Computed values

rev-vdW-DF2 predicts that the Zn_Si defect 5.1 Å beneath the Si/Ti-terminated (0001) surface of Ti$_{5}$Si$_{3}$ has a height h of Zn above the top atoms of the bare surface of -5.10 Å, an off-centre displacement of the zinc atom of 0.03 Å, a distance between Zn and the closest Ti atom of 2.59 Å, a distance between Zn and the closest Si atom of 2.94 Å, a Bader net atomic charge Q(Zn) of -1.25 e and a maximum relaxation distance of any host atom of 0.07 Å.

rev-vdW-DF2 gives Zn substituting for one Ti atom at a depth of 2.2 Å in Ti(0001) (remark: magnetic, but relaxed without spin) a height h of Zn above the top atoms of the bare surface of -2.30 Å, an off-centre displacement of the zinc atom of 0.13 Å, a distance between Zn and the closest Ti atom of 2.73 Å, a Bader net atomic charge Q(Zn) of -1.10 e and a maximum relaxation distance of any host atom of 0.13 Å.

rev-vdW-DF2 gives Zn_Zr in ZrSi$_{2}$(021) (Si-terminated, site depth 1.1 Å) (b > a > c, Zn off-site after relaxation) a height h of Zn above the top atoms of the bare surface of 0.05 Å, an off-centre displacement of the zinc atom of 1.39 Å, a distance between Zn and the closest Si atom of 2.39 Å, a Bader net atomic charge Q(Zn) of 0.19 e and a maximum relaxation distance of any host atom of 0.24 Å.